| Crystal | Space group | System | Functional | Remark | net spin moment [Bohr magnetons per atom] |
|---|---|---|---|---|---|
| intermetallic TiCoAl2 | Fm-3m, #225 | at 4.5 GPa | GGA-PBE | doubtful | 0.00 |
| FeGeSi3 | Pnma, #62 | - | GGA-PBE | - | 0.00 |
| scandium cobalt antimonide (Sc5CoSb3) | P6_3/mcm, #193 | - | DFT-LDA | - | 0.00 |
| MoPtS3Se | Pm | - | rVV10 | - | 0.01 |